{"formula": "CsAgCdS2", "sg": "Cmme", "xc": "r2SCAN+rVV10", "shear modulus G [GPa]": 11, "modulus of elasticity in tension [GPa]": 29}
{"formula": "KNaAs2Te2O12", "sg": "P2", "xc": "r2SCAN+rVV10", "heat of formation [eV per atom]": -1.44}
{"formula": "KAuBr2", "sg": "I4/mcm", "xc": "r2SCAN+rVV10", "cell volume per atom [A^3/atom]": 30.8}
{"formula": "PbCuF4", "sg": "P4/mbm", "xc": "r2SCAN+rVV10", "theoretical lowest direct bandgap [eV]": 2.10}
{"formula": "SrCaNH", "sg": "F-43m", "xc": "GGA-PBE", "theoretical energy band gap [eV]": 1.55}
{"formula": "Sr2GdTaO6", "sg": "I4/m", "xc": "r²SCAN", "calculated density [g/cc]": 7.03, "energy above the convex hull of competing phases [meV atom⁻¹]": 21, "cohesive energy [eV per atom]": 6.66}
{"formula": "YPtIn", "sg": "P-62m", "xc": "r2SCAN, quasi-harmonic to first order", "direction-averaged linear expansion coefficient αL(300 K) computed with the r2SCAN functional [ppm/°C]": 11.7, "average linear thermal expansion coefficient from 300 to 1000 K calculated with r2SCAN [ppm/°C]": 12.1, "r2SCAN Grüneisen parameter γ at 300 K": 1.99, "thermal pressure coefficient αK_T at 300 K calculated with r²SCAN [MPa/K]": 3.77}
{"formula": "KEuO2", "sg": "R-3m", "xc": "r²SCAN", "remark": "the magnetic order is undecided", "largest site-resolved magnetic moment [μ_B]": 6.00, "saturation magnetisation μ_0M_s [T]": 1.04, "energy of the lowest non-ferromagnetic order relative to the ferromagnetic state [meV per magnetic atom]": 0.0}
{"formula": "Cs3PrS3", "sg": "C2/m", "xc": "HSE", "remark": "4f levels left out", "theoretical energy band gap [eV]": 3.21}
{"formula": "CsAuCl2", "sg": "Pa-3", "xc": "r²SCAN", "net magnetization [μB/atom]": 0.00}
{"formula": "Hf3BN", "sg": "Cmcm", "xc": "r²SCAN", "net magnetization [μB/atom]": 0.00}
{"formula": "CuMn(CO3)2", "sg": "P21/c", "xc": "r2SCAN+U", "cell volume per atom [A^3/atom]": 9.9}
{"formula": "Ba2AsBr", "sg": "R-3m", "xc": "r2SCAN+rVV10", "heat of formation [eV per atom]": -1.89}
{"formula": "Na2WTcO6", "sg": "P-1", "xc": "r2SCAN+U", "heat of formation [eV per atom]": -2.06}
{"formula": "BiGeTaO6", "sg": "P-1", "xc": "r2SCAN+rVV10", "energy above the convex hull of competing phases [meV atom⁻¹]": 28}
{"formula": "SrIr2Ge2", "sg": "I4/mmm", "xc": "r²SCAN", "cell volume per atom [A^3/atom]": 19.0}
{"formula": "hexagonal perovskite BaNiO3", "xc": "r²SCAN", "theoretical energy band gap [eV]": 1.66}
{"formula": "LuPt2Al2", "sg": "P4/nmm", "xc": "r²SCAN", "calculated density [g/cc]": 11.59, "energy above the convex hull of competing phases [meV atom⁻¹]": 57, "cohesive energy [eV per atom]": 5.73, "DOS(EF) [per eV per atom]": 0.50}
{"formula": "EuTiO3Cl", "sg": "C2/m", "xc": "r²SCAN", "calculated density [g/cc]": 5.09, "energy above the convex hull of competing phases [meV atom⁻¹]": -10, "cohesive energy [eV per atom]": 5.91}
{"formula": "zincblende CuCl", "sg": "F-43m", "xc": "AFQMC on cohesion (with the RPA's size correction)", "atomisation energy per atom calculated with AFQMC [eV per atom]": 3.15, "fraction of the cohesive energy due to electron correlation [%]": 41, "expt.": "cohesive energy 142.7 kcal/mol"}
{"formula": "Na3La3Mo20S46", "sg": "P1", "case": "compare: mixture", "xc": "LDA against the same mixture", "formation energy with respect to competing phases (LDA) [meV atom⁻¹]": 31}
{"formula": "LiScCl3", "sg": "P-1", "xc": "r²SCAN", "remark": "the magnetic order is undecided", "largest site-resolved magnetic moment [μ_B]": 0.62, "saturation magnetisation μ_0M_s [T]": 0.00, "energy of the lowest non-ferromagnetic order relative to the ferromagnetic state [meV per magnetic atom]": -1}
{"formula": "NaTiF4", "sg": "Pbcn", "xc": "r2SCAN+U", "largest site-resolved magnetic moment [μ_B]": 0.69, "saturation magnetisation μ_0M_s [T]": 0.00, "energy of the lowest non-ferromagnetic order relative to the ferromagnetic state [meV per magnetic atom]": -6}
{"formula": "NOI", "sg": "Pmc21", "xc": "r2SCAN+D4", "heat of formation [eV per atom]": 0.28}